Computed values

AlN, two-dimensional structure by GLLB-SC => calculated smallest direct gap 6.594 eV